Computed values

Formula & Method & Remark & Heat of formation [eV per atom] \\
\hline
A15 Nb3Sb & r²SCAN & doubtful: it includes the strain energy of another functional's geometry & -0.35 \\